DFT results

* Ca8SnN2 [Immm]: r2SCAN+rVV10 bulk modulus 34 GPa
* SrCeAg2Br8 [P-1]: r2SCAN+rVV10 shifted to the HSE06 gap calculated onset above band gap 0.16 eV, onset of direct absorption at 10 per μm 1.99 eV, direct absorption at 589 nm 8.9 per μm, efficiency of an ideal solar cell 0.5 μm thick by direct absorption 26.8 %
* C1 Sc1 Te1 Y1 [P-6m2, no. 187]: HSE06 calculated band gap with spin-orbit coupling 0.00 eV
* Cr5 Ga1 Ir6 [Immm, no. 71]: r2SCAN field gradient Vzz (Ga) 1.76 ×10²¹ V/m², field gradient's asymmetry (Ga) 0.39, quadrupole coupling size (Ga) 7.29 MHz, highest NQR line (Ga) 3.73 MHz
* C4H6N4 [C2/c, no. 15]: r2SCAN+rVV10 electron mass (at 14° from [10−1]) 1.9 m_e, electron mass (at 4° from [101]) 5.0 m_e, electron mass (along b) 7.1 m_e
* C9H9BrO [P21/c]: r2SCAN+rVV10 electron mass (along c) 1.2 m_e, electron mass (along b) 7.3 m_e
* B4 Hf1 Ni1 [Pbam, no. 55]: r2SCAN reflectance (450 nm) 37 %, reflectance (550 nm) 43 %, reflectance (633 nm) 47 %, reflectance (650 nm) 48 %
* Cr3 Mn1 V6 [P2_1/m, no. 11]: r2SCAN nearest neighbours (V–Mn) 2.49 Å, nearest neighbours (V–Cr) 2.50 Å, nearest neighbours (V–V) 2.52 Å
* In1 Ni12 Sb3 [P4/mmm, no. 123]: r2SCAN mean Bader charge (Ni) -0.13 e, mean Bader charge (In) 0.53 e, mean Bader charge (Sb) 0.34 e
* Cl8 K1 Pu1 Sn2 [P-1, no. 2]: r2SCAN+rVV10 magnetic moment 0.42 μB per atom
* Péligot's salt (potassium chlorochromate): r2SCAN r2SCAN gap without the coupling 3.10 eV
* Ge1 N1 Ni2 Sr2 [Immm, no. 71]: r2SCAN plasma frequency 3.35 eV, rms Fermi velocity 4.05 ×10⁵ m/s, resistivity times mean free path 21.5 ×10⁻¹⁶ Ω m², lowest plasma frequency 1.11 eV, highest plasma frequency 4.92 eV, resistivity times mean free path along best axis 12.0 ×10⁻¹⁶ Ω m²